Computed values

| crystal | system | method | Si-N bond distance (bond to the leaving group) [Å] | magnitude of the imaginary wavenumber [1/cm] |
|---|---|---|---|---|
| the third transition state in the aqueous cleavage of the Si-N bond of Si(OH)2F-NHSiH3 (a cluster model of silicon nitride) by HF | 3 further explicit waters, etchant at 1 mol/L, associative path; at this point: Si-N breaks | B3LYP-D4/C-PCM | 2.372 | 150 |